First-principles data

Within r2SCAN meta-GGA, LiMgAlF6 (P321) is found to have an energy of formation of -3.72 eV per atom.

Holes in the valence band of LaTaS4 (I41/amd, no. 141) was studied in HSE06 + SOC, where its Seebeck coefficient at 900 K (doping 1e+18 per cm³) equals 741 μV/K, its Seebeck coefficient at 900 K (doping 1e+19 per cm³) equals 542 μV/K, its Seebeck coefficient at 900 K (doping 1e+20 per cm³) equals 345 μV/K and its Seebeck coefficient at 900 K (doping 1e+21 per cm³) equals 156 μV/K.

Holes in the valence band of La2Pd2O5 (P42/m, no. 84) was studied in r2SCAN + SOC (remark: The undoped crystal's own electrons and holes change the coefficient by 10 μV/K or more up to 10¹⁸ per cm³ at 900 K, and the second set's often at heavier doping and lower temperature too. Those values hang on the gap, and on giving electrons and holes the same relaxation time. r2SCAN usually makes a gap too narrow. HSE06 gives these bands a gap of 2.84 eV; The holes are so heavy that they may hop rather than move in bands, which the calculation assumes), where its Seebeck coefficient at 600 K (doping 1e+18 per cm³) equals 778 μV/K, its Seebeck coefficient at 600 K (doping 1e+19 per cm³) equals 580 μV/K, its Seebeck coefficient at 600 K (doping 1e+20 per cm³) equals 382 μV/K and its Seebeck coefficient at 600 K (doping 1e+21 per cm³) equals 187 μV/K.

Within r2SCAN meta-GGA, Sr2CoN2 (I4/mmm, no. 139) is found to have a mean on site force constant (Sr) of 100 N/m, a mean on site force constant (Co) of 249 N/m and a mean on site force constant (N) of 167 N/m.

hexagonal gadolinium oxysulphide (P-3m1, no. 164) was studied in r2SCAN meta-GGA, where its net moment equals 0.00 μB per atom.

Within r2SCAN meta-GGA, CaAsP (C2, no. 5) (remark: signs depend on the cell's orientation) is found to have an electrons' part of the Pockels coefficient (r63) of 0.52 pm/V, an electrons' part of the Pockels coefficient (r22) of -2.26 pm/V, an electrons' part of the Pockels coefficient (r12) of -1.50 pm/V, an electrons' part of the Pockels coefficient (r61) of -1.16 pm/V, an electrons' part of the Pockels coefficient (r32) of 0.23 pm/V and an electrons' part of the Pockels coefficient (r41) of 0.27 pm/V.

Cu2MgMnS4 (I-42m, no. 121) was studied in r2SCAN meta-GGA, where its mean phonon frequency (Cu) equals 132 cm-1, its mean phonon frequency (Mg) equals 244 cm-1, its mean phonon frequency (Mn) equals 191 cm-1 and its mean phonon frequency (S) equals 244 cm-1.

Zr4GaN2 (Cmcm) was studied in r2SCAN meta-GGA, where its resistivity at 300 K equals 38.0 μΩ cm.